DFT results

crystal & space group & system & theory & remark & result \\
\hline
Sn$_{2}$GeSi$_{2}$ & R$\bar{3}$m & biaxially strained by +1.6% in the (0001) plane & r2SCAN+SOC & - & volume 27 Å³/atom \\
LiS8 & P-1 & at 3 GPa & SCAN+rVV10 & - & density of states within about 0.2 eV of the Fermi level 0.236 states/eV per atom \\
NiCuIn & F-43m & on the lattice of NiAuIn & optB88-vdW & - & density of states within about 0.2 eV of the Fermi level 0.548 states/eV per atom; mean Fermi velocity 6.672 10⁵ m/s; largest spin moment on one atom 0.000 μB \\
Ni$_{4}$Au & C2/m & - & DFT (PBEsol) & doubtful: it relaxed to a cell whose proportions differ from the given one's by over 8% & density of states within about 0.2 eV of the Fermi level 1.544 states/eV per atom; spin polarisation near the Fermi level -76.42 %; shear modulus (Hill average) 74.90 GPa; Young's modulus (Hill average) 200.5 GPa; largest spin moment on one atom 0.694 μB; Poisson's ratio (Hill average) 0.338 \\